Computed values

Q: What does DFT (r2SCAN) give for Nb2Rh3Pd3 in Pmmm?
A: The unscreened Drude ħω_p is 3.69 eV, the lowest unscreened intraband plasma energy over electric-field directions is 3.38 eV, the lowest-energy plasmon is 9.20 eV, the solar absorptivity of the opaque material is 37 %, the visible light transmittance of a 10 nm film is 9 % and the bandwidth of hyperbolic dispersion is 0.00 eV.

Q: What does DFT (r2SCAN) give for Cu3Te2S2 in No. 12?
A: The unscreened Drude ħω_p is 2.86 eV, the lowest unscreened intraband plasma energy over electric-field directions is 2.37 eV, the lowest-energy plasmon is 18.16 eV, the quasi-static Q_LSPR (−ε1/ε2) at 633 nm is 0.03, the solar absorptivity of the opaque material is 52 % and the visible light transmittance of a 10 nm film is 31 %.

Q: What does DFT (r2SCAN) give for Mg3IrGa3Ge2 in P-62m?
A: The unscreened Drude ħω_p is 5.43 eV, the lowest unscreened intraband plasma energy over electric-field directions is 5.08 eV, the lowest-energy plasmon is 15.89 eV, the solar absorptivity of the opaque material is 43 %, the visible light transmittance of a 10 nm film is 18 % and the bandwidth of hyperbolic dispersion is 0.00 eV.

Task: estimate the DFT (r2SCAN) result for MnNi4Pd in No. 216.
Answer: unscreened Drude ħω_p 4.81 eV, lowest-energy plasmon 8.55 eV, quasi-static Q_LSPR (−ε1/ε2) at 633 nm 0.17, solar absorptivity of the opaque material 35 %, visible light transmittance of a 10 nm film 22 % and average imaginary part of the interband relative permittivity (800–2500 nm) 38

Q: What does DFT (r2SCAN) give for Ca2YPt4Ga3 in No. 115?
A: The unscreened Drude ħω_p is 3.25 eV, the lowest unscreened intraband plasma energy over electric-field directions is 2.95 eV, the lowest-energy plasmon is 12.95 eV, the quasi-static Q_LSPR (−ε1/ε2) at 633 nm is 0.48, the solar absorptivity of the opaque material is 41 % and the visible light transmittance of a 10 nm film is 38 %.

Q: What does DFT (r2SCAN) give for Y2InSi in P21/m?
A: The unscreened Drude ħω_p is 3.23 eV, the lowest unscreened intraband plasma energy over electric-field directions is 1.84 eV, the lowest-energy plasmon is 13.46 eV, the solar absorptivity of the opaque material is 54 %, the visible light transmittance of a 10 nm film is 32 % and the bandwidth of hyperbolic dispersion is 0.00 eV.

Task: estimate the DFT (r2SCAN) result for Y4CuAg3 in P4/mmm.
Answer: unscreened Drude ħω_p 4.74 eV, lowest unscreened intraband plasma energy over electric-field directions 4.49 eV, lowest-energy plasmon 11.56 eV, quasi-static Q_LSPR (−ε1/ε2) at 633 nm 0.60, solar absorptivity of the opaque material 38 % and visible light transmittance of a 10 nm film 52 %

Task: estimate the DFT (r2SCAN) result for SrMg2PtGa in No. 107.
Answer: unscreened Drude ħω_p 5.41 eV, lowest unscreened intraband plasma energy over electric-field directions 5.21 eV, lowest-energy plasmon 10.93 eV, quasi-static Q_LSPR (−ε1/ε2) at 633 nm 1.2, solar absorptivity of the opaque material 31 % and visible light transmittance of a 10 nm film 40 %

Q: What does DFT (r2SCAN) give for Ni3PdO in Pm-3m?
A: The unscreened Drude ħω_p is 2.61 eV, the solar absorptivity of the opaque material is 46 %, the visible light transmittance of a 10 nm film is 25 % and the average imaginary part of the interband relative permittivity (800–2500 nm) is 31.

Task: estimate the DFT (r2SCAN) result for ZrTa3C4 in I4/mmm.
Answer: unscreened Drude ħω_p 7.02 eV, lowest unscreened intraband plasma energy over electric-field directions 6.23 eV, lowest-energy plasmon 22.91 eV, quasi-static Q_LSPR (−ε1/ε2) at 633 nm 0.86, solar absorptivity of the opaque material 37 % and visible light transmittance of a 10 nm film 56 %

Task: estimate the DFT (r2SCAN) result for NbPdCu in P-6m2.
Answer: unscreened Drude ħω_p 5.97 eV, lowest unscreened intraband plasma energy over electric-field directions 5.66 eV, lowest-energy plasmon 11.44 eV, solar absorptivity of the opaque material 38 %, visible light transmittance of a 10 nm film 17 % and bandwidth of hyperbolic dispersion 0.00 eV

Task: estimate the DFT (r2SCAN) result for LaRuIrSi2 in No. 119.
Answer: unscreened Drude ħω_p 4.26 eV, lowest unscreened intraband plasma energy over electric-field directions 3.37 eV, lowest-energy plasmon 15.50 eV, solar absorptivity of the opaque material 50 %, visible light transmittance of a 10 nm film 30 % and bandwidth of hyperbolic dispersion 0.00 eV